InB2P3 (P63/m) by rVV10 => lowest q = 0 optical phonon frequency ν_opt (minus sign if imaginary) -54.76 cm-1
CaLi2Ga (Fm-3m, no. 225) by HSE06 (remark: without LO-TO splitting) => top zone-centre optical mode 326 cm-1
C4N5S3 (P-1, no. 2), under uniaxial strain of -1% in the [010] direction by r²SCAN+D3(BJ) => density of states within about 0.4 eV of the Fermi energy 0.184 states/eV per atom
CoPO (P213) by PBEsol => calculated band gap 1.4 eV
AgCu2S2O10 (C2/m, no. 12) by PBEsol (remark: doubtful: two programs disagree under PBEsol) => reflectance at 589 nm 10.47 %
pyrochlore Y2Mo2O7 by r2SCAN => density of states within about 0.4 eV of the Fermi energy 0.221 states/eV per atom, near-EF spin polarization 99.97 %, largest local magnetic moment (spin contribution) 1.763 μ_B
C18H12N4 (P-1), at 1 GPa by r²SCAN+D3(BJ) => CBM effective mass 0.99 mₑ
Ba3SnHf2O9 (P4/mmm, no. 123), at 1.5 gigapascals by PET-MAD-S 1.6 (machine-learned potential) => volume per atom 14 Å³ per atom